First-principles data

HSE06 on r2SCAN geometries gives an O atom (neighbours Ga at 1.84 Å (which has 3 O), Ga at 1.85 Å (4 O), Zn at 2.13 Å (4 O); 3.32 Å from the defect) at an O vacancy (charge +1; the missing O was bonded to 2 Ga and 1 Zn; nearest metals Ga at 1.8 Å, Zn at 2.1 Å, Ga at 2.7 Å, Zn at 3.1 Å and Zn at 3.6 Å) in a-InGaZnO4 (low density, 5.24 g/cc) (remark: not checked against measurements; a learned potential made the glass; this form is never the stable one in HSE06) a ¹⁷O isotropic hyperfine coupling constant of -42.7 MHz, a smallest-magnitude principal value of the ¹⁷O hyperfine tensor of -32.3 MHz, a principal ¹⁷O HFCC (middle in magnitude) of -32.8 MHz and a ¹⁷O hyperfine principal value (largest in magnitude) of -62.9 MHz.